Simulation summary

Crystal & Space group & Case & Method & Remark & Result \\
\hline
reaction ZrI4* → ZrI3* + I* on Si-terminated ZrSi2(021) (axes c < a < b) & - & - & harmonic transition-state theory on rev-vdW-DF2 & this method missed its lab check on barriers & log10(k$_f$/s⁻¹) at 200 °C 11.3; log10(k$_f$/s⁻¹) at 300 °C 11.4; log10(k$_f$/s⁻¹) at 400 °C 11.6; log10(k$_{rev}$/s⁻¹) at 300 °C, per site at unit coverages 3.4; reactive sticking coefficient at 300 °C (log10) 0.0 \\
Y on Si's site in a stack of amorphous SiO2 between Mo(110) electrodes with 1.8 more O per nm² & - & 3.9 Å from the electrode's outer plane at interface 1, in the amorphous SiO2, at a site bonded to 4 O, 8.9×10¹³ per cm² & r2SCAN & one site in one model; the defect moves or rebonds away from this site; includes a wider rearrangement of the stack; not checked against measurements & formation energy at the electrode's Fermi level (against hcp Y and Si) -4.12 eV \\
product complex of the gas-phase ligand exchange SiH3N(CH3)2 + Zn(C2H5)2 → SiH2(CH2CH3)(N(CH3)2) + ZnH(C2H5) & - & multiplicity = 1 & ωB97X-D3(BJ) & - & r_Zn–H (bond formed during the reaction) 1.57 Å; Zn-H Mayer bond order (bond formed by the reaction) 0.97 \\
amorphous HfO2 with 6.7 OH per nm² & - & reaction [C4H9S]* + Hf(NMe2)4 → NMe2* + [C4H9S]Hf(NMe2)3 (Hf(NMe2)4 = tetrakis(dimethylamido)hafnium) at a full inhibitor layer of butanethiol (bound by BuSH + OH* → C4H9S* + H2O; 3.3 per nm²), less one molecule per cell,, 1.19 nm² cell & r2SCAN+rVV10 & not checked against measurements; from a constrained structure, not a true saddle; one patch of a glass that a learned potential made; the products lie above the transition state; the top may be a constrained point on the way into the layer & transition-state energy referenced to the reactants at infinite separation -0.38 eV \\
Pt(acac) adsorbed on Pt(111) & - & acac: acetylacetonate & rev-vdW-DF2 & - & total net Bader charge summed over the adsorbate atoms 0.17 e; adsorption-induced work function change at a coverage of one adsorbate per 1.29 nm² -1.03 eV; highest adsorbate normal-mode frequency (harmonic approximation) 3115 1/cm \\
otherwise clean Si(001)-2×1 with rebonded SB steps & - & reaction H* + H* → H2(g) (recombinative desorption) at two neighbouring rebonded atoms at a step's foot (Ge-H and Ge-H), 4.73 nm² cell & RPBE//r2SCAN+rVV10 & r2SCAN+rVV10 missed its lab check on barriers; a structure isn't fully relaxed; the steps were kept buckled, though a level form with spins is lower in some methods & activation energy 1.36 eV; ΔE‡_rev (adsorbed products) 0.41 eV \\
nitrided SiO2 on Si(001) & - & Si dangling bond (backed by three Si, a centre of the Pb family) near the interface, 1.0 Å into the Si from interface 1, total charge 0, reaction: Si• + H2 → Si-H + H & HSE06 & one path at one site in one model; the released atom ends up bonded, not free; this method missed its lab check & initial-state energy relative to the isolated neutral dangling bond and gas-phase H$_2$ 0.79 eV; apparent reaction barrier measured from the isolated neutral dangling bond and gaseous H$_2$ 1.09 eV; final-state energy relative to the isolated neutral dangling bond and gas-phase H$_2$ 0.81 eV; total-energy change from separated reactants to separated products 1.30 eV \\
Al$_3$Sc & #221 & unsupported 2.36-nm-thick nanosheet with (111) faces, made, 10-monolayer film, J ∥ [1$\bar{2}$1], 300 K & RPBE on rescaled r2SCAN geometries & not checked against measurements & ballistic Landauer conductance per width 12.1 G₀/nm; area-specific ballistic conductance G$_{bal}$/A 0.391 ×10¹⁵ S/m²; ballistic conductance per area normalized to the bulk value 0.703; conductivity ratio σ/σ$_{bulk}$ assuming equal, constant relaxation times 0.446 \\
reaction SiH4* → SiH3* + H* on Si-terminated tetragonal MoSi2(112) precovered with 4.0 N(CH3)2 per nm² & - & in-plane cell area 1.24 nm² & rev-vdW-DF2 & the saddle has no imaginary mode on a rigid slab & length of the breaking Si-H bond in the transition state 1.95 Å; transition-state net Bader charge of the adsorbate -0.44 e; ZPVE correction to the forward barrier height -0.02 eV \\
Ir(111) + 3.9 O nm⁻² (terrace) & - & etch step *IrO + *O → IrO2(g) (the Ir is an adatom, and takes O from the terrace), surface area of 1.02 nm² per cell & transition-state theory on r2SCAN+rVV10 & not checked against measurements; a higher saddle may lie on the way; the products lie above the transition state & log10(k/s⁻¹) for barrier crossing at 25 °C -1.1; log10(k/s⁻¹) for barrier crossing at 250 °C 5.0; log10(k/s⁻¹) for barrier crossing at 600 °C 8.2 \\
fluorinated α-Al$_2$O$_3$(0001) with 10.2 F/nm² & - & ligand transfer F* + AlCl(CH3)2 → CH3* + AlFCl(CH3), which hands CH3 to a top Al atom (originally bonded to 2 O and 2 F), surface area of 1.37 nm² per cell & ωB97M-V//r2SCAN+rVV10 & not checked against measurements; the starting site has a lower form & E$_{ads}$ before reaction (negative = bound) -1.64 eV; reaction energy from the separated reactants to the separated products -0.31 eV; energy of reaction from the isolated reactants to the adsorbed products, without desorption -1.44 eV; reaction energy of the product desorption step 1.13 eV \\
adlayer of OH on Si-terminated PtSi(011) (axes b < a < c) & - & in-plane cell area 1.58 nm² & RPBE//rev-vdW-DF2 & not checked against measurements; lies above a mixture of thinner and denser layers in rev-vdW-DF2 & average formation energy per adsorbate with respect to H$_2$O and H$_2$ gases, 2.5 adsorbates/nm² -1.24 eV \\
short-circuited Hf(0001)/wurtzite GaN(0001)/Hf(0001) capacitor & - & 8 cation planes thick, hcp Hf strained to fit the film, single domain, planes counted from the interface that the polarization points away from & r2SCAN+rVV10 & not checked against measurements; an interface reacted & average cation charge from Bader analysis in cation layer 1 -0.14 e; average cation charge from Bader analysis in cation layer 2 1.62 e; average cation charge from Bader analysis in cation layer 3 1.62 e; average cation charge from Bader analysis in cation layer 4 1.62 e; average cation charge from Bader analysis in cation layer 5 1.62 e; average cation charge from Bader analysis in cation layer 6 1.62 e \\
Al/Ir-terminated IrAl(110) with adsorbed BBB & - & - & optB88-vdW//rev-vdW-DF2 & the same calculation in rev-vdW-DF2 missed its lab check & formation energy relative to BH$_3$(g) and H$_2$(g) -2.01 eV \\
bare CoSi$_2$(111) slab whose topmost trilayer is Si–Co–Si & - & surface Si atom (bonded to 3 Co, and to N of the adsorbate; 0.2 Å above the adsorbate-free surface's top heavy atom) beside intact adsorbed Co(CO)3(NO), coverage 0.91 × 10¹⁴ cm⁻² & RPBE ΔSCF on r2SCAN+rVV10 geometries & its lab check passed, but had no case like this; at best metastable, as a reacted form is lower & Si 2p3/2 binding energy (referenced to the Fermi level, calibrated to one measured line) 99.40 eV; Si 2p3/2 relative binding energy (substrate line set to zero) -0.09 eV \\
Mo & #229 & Cl$_{i}$, most favorable position, Cl 4-fold coordinated by Mo, with respect to Cl in gaseous Cl$_2$ & r2SCAN & not checked against measurements & dissolution energy neglecting zero-point vibrations 6.17 eV; solution energy E$_{sol}$ including zero-point energy 6.23 eV \\
bare Si(100), with buckled dimers (p(2×2)) & - & O atom (bonded to C, and to Si of the surface) of intact adsorbed acetone, coverage 0.85 per nm² & r2SCAN on r2SCAN+rVV10 geometries & - & Q$_{Bader}$ of O (ground state) -1.33 e; net Bader charge of the core-ionized oxygen atom, core-hole charge included -0.79 e; adsorbate's uptake of Bader electrons in response to core ionisation (overstates the charge transfer) 0.34 \\
isolated slab of 6 cation layers cleaved from bulk brookite TiO$_2$ parallel to (100) & - & indexing cell: 9.2 × 5.4 × 5.1 Å, adsorbates: none & r2SCAN+rVV10 & not checked against measurements & specific surface energy (mean of both faces) 1.37 J m⁻²; magnitude of the vacuum potential step across the slab 0.00 eV \\
gallium zinc oxide (amorphous, 1 Ga per 1 Zn) & - & Zn atom (bonded to 5 O; to 4 O without the defect; 2.62 Å from the defect) at an O vacancy holding two H (charge +2; as one H on metal and a hydroxyl; the missing O was bonded to 2 Ga and 1 Zn; nearest metals Ga at 1.7 Å, Ga at 2.1 Å, Zn at 2.2 Å, Zn at 3.3 Å and Zn at 3.5 Å) & LAK on r2SCAN geometries & such values missed their lab check; a learned potential made the glass & ⁶⁷Zn NQCC (C_Q) -38.3 MHz \\
LiNbO$_3$ & #161 & LiNbO$_3$ prototype, [10$\bar{1}$0] tensile loading, all other stresses zero & PBEsol & not checked against measurements; the functionals may not fail in the same way & nominal tensile strain at the stress maximum 8.8 % \\
the first intermediate in the aqueous cleavage of the Si-O bond of Si(OSiH3)2(NH2)-OSiH3 (a cluster model of silicon oxynitride) by HF & - & 3 further explicit waters, etchant at 1 mol/L, associative path; at this point: adduct & B3LYP-D4/C-PCM & - & Si-O bond distance (bond to the leaving group) 1.667 Å; length of the new Si-F bond 1.726 Å; angle subtended at the central atom by the added group and the leaving group 92 degrees \\
anatase TiO2 with 1 Y for Ti and 1 interstitial H in 16 formula units & - & lowest arrangement found, stress-free, space group Pm, the ideal anatase cell's axes a ≤ b & r2SCAN+rVV10 & this method missed its lab check & soft-mode frequency (E ∥ a) 247 1/cm; ω$_{soft}$ (E ∥ b) 252 1/cm; wavenumber of the soft transverse optical phonon polarised along c 282 1/cm; proportion of the ionic dielectric response along a arising from the soft phonon 0.53; ratio of the soft-mode dielectric strength to the ionic permittivity along b 0.34; ratio of the soft-mode dielectric strength to the ionic permittivity along c 0.18 \\
aqueous conversion of [Mn(NH3)2(OH)(H2O)3]⁺ (octahedral, sextet) to [Mn(NH3)2(OH)(H2O)]⁺ (tetrahedral, sextet) & - & equation balanced using liquid H2O & ωB97M-V/SMD//B3LYP-D4 with 12 explicit outer waters and a learned potential's vibrations & not checked against measurements; unsure by about 10 kJ/mol & standard Gibbs energy difference (products − reactants) at 25 °C 36.0 kJ/mol \\
wurtzite AlN & - & Tc$_{Al}$, energetically preferred configuration in each charge state & r2SCAN & not checked against measurements & relaxation volume in charge state 0 4.3 Å³; strain derivative of the formation energy in charge state 0 under tensile biaxial strain in the (001) plane -156 meV/%; strain derivative of the defect formation energy under uniaxial tension along [100], charge state 0 -56 meV/% \\
Co & #194 & unsupported Ø 0.85 nm nanowire with [0001] axial orientation, made, periodic cell containing 22 atoms & r2SCAN on rescaled PBEsol geometries & this method missed its lab check on elements' work functions & WF 4.48 eV \\
amorphous InGaZnO4 & - & O atom (bonded to 2 In, 1 Ga and 1 Zn at 1.86 to 2.35 Å), defect-free, quenched sample 7 & HSE06 on r2SCAN geometries & such values missed their lab check; a learned potential made the glass & C_Q(¹⁷O) 3.60 MHz \\
the reaction Co(Me-amd)2* → Co(CH3NC(CH3)NCH2)(Me-amd)* + H* on Al/Co-terminated CoAl(110) & - & Me-amd: N,N'-dimethylacetamidinate & rev-vdW-DF2 & this method puts whole depositions too far uphill & reaction energy at infinite separation of the adsorbed species -0.30 eV \\
amorphous SiO$_2$ with 4.1 OH/nm² & - & reaction [C4H9O3P]H* + Hf(MeCp)2Me(OMe) → [C4H9O3P]Hf(MeCp)2(OMe)* + CH4 (Hf(MeCp)2Me(OMe) = methoxo(methyl)bis(methylcyclopentadienyl)hafnium) at a full inhibitor layer of butylphosphonic acid (bound by BuPO3H2 + OH* → PC4H10O3* + H2O; 3.4 per nm²), in-plane cell area 1.45 nm², pressure of the gas 10 Pa & transition-state theory on rev-vdW-DF2//r2SCAN+rVV10 & not checked against measurements; a spectator ligand has slipped on or left its metal; one patch of a glass that a learned potential made; the separated products may be too high; the slab has a lower form; with estimated vibrations & k$_B$ T² d ln k$_{des}$/dT for the gaseous product at 250 °C 0.81 eV; log10(k$_{des}$/s⁻¹) of the gaseous product at 250 °C 6.8 \\
the aqueous oxidation of the Si-Si bond of Si(SiH3)(SnH3)(OH)-SiH3 (a cluster model of SiGeSn) by HO2⁻ & - & 3 further explicit waters, etchant at 1 mol/L, multistep oxidation & ωB97M-V/SMD//B3LYP-D4 & this method missed its lab check; a lower path may exist & ΔG‡ component at 25 °C from the electronic energy in vacuum 39.3 kJ/mol; continuum solvation correction ΔΔG_solv to the free-energy barrier at 25 °C 10.8 kJ/mol; vibrational zero-point term in the activation Gibbs energy at T = 25 °C -4.0 kJ/mol; ΔH$_{therm}$ contribution to ΔG‡(25 °C) -1.8 kJ/mol; -TΔS term in the Gibbs free energy barrier at 25 °C 6.8 kJ/mol \\
fcc Cu(100) with 4.9 N atoms per nm², deposited at random and annealed & - & mean of 2 samples, 102 Å² surface cell & LAK + Boltzmann transport & the same calculation in r2SCAN missed its lab check; some of the deposited atoms didn't stay & diffuse scattering fraction 1 - p (0 for specular scattering) 0.631; excess resistivity × film thickness per surface, thick-film limit 7.20 μΩ cm nm \\
gas-phase reaction P(iBu)Cl2 → PCl2 + iBu & - & - & ωB97M-V//PBE0-D3(BJ) & - & bond dissociation enthalpy, ΔH_298 292.3 kJ/mol; reaction Gibbs free energy at 298 K and 1 bar 235 kJ/mol; reaction Gibbs free energy at 500 K and 1 bar 195 kJ/mol; reaction Gibbs free energy at 700 K and 1 bar 154 kJ/mol \\
β-Si$_3$N$_4$ & - & P$_{Si}$-P$_{Si}$, q = -2, point group C1 & HSE06 at r2SCAN's lattice & further local modes may be missing & smallest bond length r(P–N) at the defect centre 1.531 Å \\